{"compound": "HfZr₂TiN₄", "space_group": "I4̄m2, No. 119", "system": "neutral point defect Hf_Ti, 32-atom supercell", "method": "r2SCAN", "mean outward shift of the defect site's first shell of neighbours [Å]": 0.002, "largest shift of a host atom [Å]": 0.030}
{"compound": "Sr₅CaZn₆", "space_group": "Cmmm, No. 65", "method": "PBEsol", "lowest optical phonon at the zone centre (negative if imaginary) [cm⁻¹]": 43.95}